DFT results

| compound | system | method | remark | result |
|---|---|---|---|---|
| amorphous Si₃N₄ surface with 4.3 NH₂ nm⁻² and 4.3 NH nm⁻² | reaction RuCpEt(CO)2 → RuC9H10O2* (in which the surface's Si-N bond parts; RuCpEt(CO)2 = dicarbonyl(cyclopentadienyl)(ethyl)ruthenium) at a full inhibitor layer of acetylacetone (enol) (bound by Hacac + NH2* → C5H7O2* + NH3; 3.4 per nm²), lateral cell area 1.16 nm², under 10 Pa of gas | transition-state theory on rev-vdW-DF2//r2SCAN+rVV10 | not checked against measurements; from a constrained structure, not a true saddle; its edge-sharing tetrahedra may be unusually reactive; one patch of a glass that a learned potential made; the final products' energy is unknown; the slab has a lower form; with estimated vibrations | log10 of the net rate per site in s⁻¹, ignoring competing reactions (150 °C) -60.4; log10 of the net rate per site in s⁻¹, ignoring competing reactions (250 °C) -49.4; log10 of the net rate per site in s⁻¹, ignoring competing reactions (350 °C) -41.9 |
| hydrogen-terminated 4H-SiC(0001) surface with one H bonded to each topmost Si | reaction Si-H* + HfCl4 → Si-Cl* + HfHCl3, lateral cell area 0.98 nm², under 10 Pa of gas | transition-state theory on HSE06-D3(BJ)//r2SCAN+rVV10 | r2SCAN+rVV10 missed its lab check on sticking probabilities; on the hexagonally stacked one of this polytype's two terraces; other bonds change too | log10 of the net rate per site in s⁻¹, ignoring competing reactions (150 °C) -12.2; log10 of the net rate per site in s⁻¹, ignoring competing reactions (250 °C) -10.0; log10 of the net rate per site in s⁻¹, ignoring competing reactions (350 °C) -8.4; log10 of the net rate per site in s⁻¹, ignoring competing reactions (450 °C) -7.3 |
| bare Ru(0001) surface | reaction Ta(NMe2)5 → Ta(NMe2)4* + NMe2* (Ta(NMe2)5 = pentakis(dimethylamido)tantalum) at a full inhibitor layer of acetic acid (bound by AcOH → C2H3O2* + ½ H2; 7.6 per nm²), lateral cell area 1.57 nm², under 10 Pa of gas | transition-state theory on optB88-vdW//r2SCAN+rVV10 | not checked against measurements; a surface atom is drawn up, over an unknown barrier; from a constrained structure, not a true saddle; its electronic state is in doubt; the final products' energy is unknown; the top may be a constrained point on the way into the layer; with estimated vibrations | log10 of the net rate per site in s⁻¹, ignoring competing reactions (150 °C) -62.4; log10 of the net rate per site in s⁻¹, ignoring competing reactions (250 °C) -51.7; log10 of the net rate per site in s⁻¹, ignoring competing reactions (350 °C) -44.4 |
| amorphous SiO₂ with a methylated surface, used as a model of SiOCH, having 2.8 Si-CH₃ and 1.4 OH per square nanometer | reaction O-H* + Ru(chd)(CO)3 → O-Ru(CO)3(chd·H)* (Ru(chd)(CO)3 = tricarbonyl(1,3-cyclohexadiene)ruthenium) at a full inhibitor layer of butylphosphonic acid (bound by BuPO3H2 + OH* → PC4H10O3* + H2O; 0.7 per nm²), lateral cell area 1.45 nm², under 10 Pa of gas | transition-state theory on HSE06-D3(BJ)//r2SCAN+rVV10 | not checked against measurements; a higher saddle may lie on the way; an unconfirmed saddle; one patch of a glass that a learned potential made; the product can fall back, so it assumes a further step that takes 1 s; the slab may have a lower form; with estimated vibrations | log10 of the net rate per site in s⁻¹, ignoring competing reactions (150 °C) -38.2; log10 of the net rate per site in s⁻¹, ignoring competing reactions (250 °C) -33.9; log10 of the net rate per site in s⁻¹, ignoring competing reactions (350 °C) -31.0 |
| amorphous Al₂O₃ with 7.2×10¹⁴ OH/cm² | reaction O-[C3H9Si]* + MoO2Cl2 → O-MoO2Cl* + [C3H9Si]Cl at a full inhibitor layer of (diethylamino)trimethylsilane (bound by SiMe3(NEt2) + H* → SiC3H9* + C4H11N; 2.7 per nm²), less one molecule per cell,, lateral cell area 1.11 nm², under 10 Pa of gas | transition-state theory on ωB97M-V//r2SCAN+rVV10 | not checked against measurements; one patch of a glass that a learned potential made; the slab has a lower form; with estimated vibrations | log10 of the net rate per site in s⁻¹, ignoring competing reactions (250 °C) -4.3; log10 of the net rate per site in s⁻¹, ignoring competing reactions (400 °C) -3.7; log10 of the net rate per site in s⁻¹, ignoring competing reactions (550 °C) -3.3 |
| bare Cu(111) surface | reaction HexSH → SH* + C6H13* (HexSH = hexanethiol), lateral cell area 0.88 nm², under 10 Pa of gas | transition-state theory on optB88-vdW//r2SCAN+rVV10 | r2SCAN+rVV10 missed its lab check on sticking probabilities; crowded by its periodic images; the product can fall back, so it assumes a further step that takes 1 s; with estimated vibrations | log10 of the net rate per site in s⁻¹, ignoring competing reactions (150 °C) -2.6; log10 of the net rate per site in s⁻¹, ignoring competing reactions (250 °C) -4.6; log10 of the net rate per site in s⁻¹, ignoring competing reactions (350 °C) -6.2; log10 of the net rate per site in s⁻¹, ignoring competing reactions (450 °C) -7.3 |
| bare Mo(110) surface | reaction C2H3O* + H2 → C2H4O + H* at a full inhibitor layer of acetic acid (bound by AcOH → C2H3O* + O* + ½ H2; 3.9 per nm²), lateral cell area 1.54 nm², under 10 Pa of gas | transition-state theory on optB88-vdW//r2SCAN+rVV10 | r2SCAN+rVV10 missed its lab check on layers' densities and losses; the loss may only thin the layer | log10 of the net rate per site in s⁻¹, ignoring competing reactions (150 °C) -4.7; log10 of the net rate per site in s⁻¹, ignoring competing reactions (250 °C) -2.6; log10 of the net rate per site in s⁻¹, ignoring competing reactions (350 °C) -1.6; log10 of the net rate per site in s⁻¹, ignoring competing reactions (450 °C) -1.0 |
| pristine TiN(100) | reaction [C3H7O]* + Ru(EtCp)2 → EtCp* + [C3H7O]Ru(EtCp) (Ru(EtCp)2 = bis(ethylcyclopentadienyl)ruthenium) at a full inhibitor layer of isopropanol (bound by iPrOH → C3H7O* + ½ H2; 5.0 per nm²), lateral cell area 1.78 nm², under 10 Pa of gas | transition-state theory on r2SCAN+rVV10 | not checked against measurements; from a constrained structure, not a true saddle; its electronic state is in doubt; the final products' energy is unknown; with estimated vibrations | log10 of the net rate per site in s⁻¹, ignoring competing reactions (150 °C) -99.0; log10 of the net rate per site in s⁻¹, ignoring competing reactions (250 °C) -80.3; log10 of the net rate per site in s⁻¹, ignoring competing reactions (350 °C) -67.5 |
| hydroxylated m-ZrO₂(1̄11) surface (4.5 bridging OH/nm²) | reaction [C4H9S]* + MoO2Cl2 → Cl* + [C4H9S]MoO2Cl at a full inhibitor layer of butanethiol (bound by BuSH + OH* → C4H9S* + H2O; 3.0 per nm²), less one molecule per cell,, lateral cell area 1.33 nm², under 10 Pa of gas | transition-state theory on HSE06-D3(BJ)//r2SCAN+rVV10 | not checked against measurements; no saddle was found; the adsorbed product is only the whole precursor, with a bridging ligand; the products lie above the transition state; with estimated vibrations | log10 of the net rate per site in s⁻¹, ignoring competing reactions (250 °C) -6.0; log10 of the net rate per site in s⁻¹, ignoring competing reactions (400 °C) -0.1; log10 of the net rate per site in s⁻¹, ignoring competing reactions (550 °C) 3.4 |
| amorphous HfO₂ with 6.7×10¹⁴ OH/cm² | reaction C2H3O2* + H2 → AcOH + H* at a full inhibitor layer of acetic acid (bound by AcOH + OH* → C2H3O2* + H2O; 6.7 per nm²), lateral cell area 1.19 nm², under 10 Pa of gas | transition-state theory on optB88-vdW//r2SCAN+rVV10 | r2SCAN+rVV10 missed its lab check on layers' densities and losses; an approximate top, which may be no true saddle; an unconfirmed saddle; one patch of a glass that a learned potential made; the loss may only thin the layer; with estimated vibrations | log10 of the net rate per site in s⁻¹, ignoring competing reactions (150 °C) -22.6; log10 of the net rate per site in s⁻¹, ignoring competing reactions (250 °C) -16.8; log10 of the net rate per site in s⁻¹, ignoring competing reactions (350 °C) -13.0; log10 of the net rate per site in s⁻¹, ignoring competing reactions (450 °C) -10.4 |
| bare Pt(111) surface | reaction HfCp2Cl2 → C10H9Cl2Hf* + H* (by C-H scission; HfCp2Cl2 = dichlorobis(cyclopentadienyl)hafnium), lateral cell area 1.07 nm², under 10 Pa of gas | transition-state theory on optB88-vdW//r2SCAN+rVV10 | r2SCAN+rVV10 missed its lab check on sticking probabilities; a lower path may exist; a lower, reacted state exists; assumes that the H is carried off; its electronic state is in doubt; with estimated vibrations | log10 of the net rate per site in s⁻¹, ignoring competing reactions (150 °C) 4.1; log10 of the net rate per site in s⁻¹, ignoring competing reactions (250 °C) 4.1; log10 of the net rate per site in s⁻¹, ignoring competing reactions (350 °C) 3.9; log10 of the net rate per site in s⁻¹, ignoring competing reactions (450 °C) 3.5 |
| amorphous Ta₂O₅ with 4.7×10¹⁴ OH/cm² | reaction O-H* + MoO2Cl2 → O-MoO2Cl* + HCl at a full inhibitor layer of butanethiol (bound by BuSH + OH* → C4H9S* + H2O; 3.1 per nm²), less one molecule per cell,, lateral cell area 1.27 nm², under 10 Pa of gas | transition-state theory on rev-vdW-DF2//r2SCAN+rVV10 | not checked against measurements; an unconfirmed saddle; one patch of a glass that a learned potential made; the separated products may be too high; the slab has a lower form; with estimated vibrations | log10 of the net rate per site in s⁻¹, ignoring competing reactions (250 °C) 1.9; log10 of the net rate per site in s⁻¹, ignoring competing reactions (400 °C) 1.3; log10 of the net rate per site in s⁻¹, ignoring competing reactions (550 °C) 1.1 |